Calculated properties

At the a mean-field microkinetic model on optB88-vdW//rev-vdW-DF2 (worse than guessing on published processes) level, thermal ALD of CoSi2 on Si-terminated CoSi2(111) from Co(iPr-amd)2, then Si2H6 (doses: 10 Pa for 2 s then 100 Pa for 10 s, with 5 s purges, iPr-amd: N,N'-diisopropylacetamidinate) (remark: this model missed its lab check; growth from the precursor alone may be false; the precursor already loosens a ligand as it lands; the model has no sink for the precursor's carbon, so any that stays limits growth; saturation is unsure, as dense layers rebuild the surface; no growth of CoSi2, with solid C favoured; that may be false, as this functional puts deposition too far uphill) shows a net growth per cycle (GPC) of Co at 200 °C of 0.00 atoms/nm² and a net growth per cycle (GPC) of Si at 200 °C of 0.00 atoms/nm².